Calculated properties

Calculations on SnSeO in P3_1 ((0001)-plane biaxial strain: -1%) with MACE-MPA-0+D3(BJ) (machine-learned potential) yield an elastic strain energy of 0.550 meV atom⁻¹ and a mean in-plane normal stress in the tension-positive convention of -0.368 GPa.

With EAM (force field), we obtain for FeNi5 in Pmmm (+1.12% shear strain between [001] and [010]) an elastic strain energy of 0.513 meV atom⁻¹ and a stress in shear of 1.340 GPa.

With r2SCAN meta-GGA, we obtain for Cu2CdHfSe4 in I-42m (uniaxial strain ∥ [001]: +1%, transverse dimensions constant) an elastic strain energy of 0.523 meV atom⁻¹ and a stress along the uniaxial loading direction (positive for tension) of 0.774 GPa.

With DFT (PBEsol), we obtain for CoPSe in P2_1/c ((100)-plane biaxial strain: +1.2%) an elastic strain energy of 4.728 meV atom⁻¹ and a mean in-plane normal stress in the tension-positive convention of 4.366 GPa.

With r2SCAN+D3(BJ), we obtain for Pt3NiS8 in R-3m ((10-10) in-plane biaxial strain of +2.4%, no out-of-plane cell relaxation) an elastic strain energy of 7.767 meV atom⁻¹ and a mean in-plane normal stress in the tension-positive convention of 2.706 GPa.

Calculations on Cd4Pd2GaAl in P-6m2 ((0001)-plane biaxial strain: -2.4%) with r2SCAN meta-GGA (remark: doubtful) yield an elastic strain energy of 14.87 meV atom⁻¹.

Calculations on C5H4N2Se2 in P2_1/m ((010)-plane biaxial strain: +1%) with rVV10 yield an elastic strain energy of 0.421 meV atom⁻¹ and a mean in-plane normal stress in the tension-positive convention of 0.547 GPa.

Calculations on Ca2Pd3AgGa4 in P-4m2 ((001)-plane biaxial strain: -1%) with PET-OMAD-S (machine-learned potential) yield an elastic strain energy of 0.459 meV atom⁻¹ and a mean in-plane normal stress in the tension-positive convention of -0.401 GPa.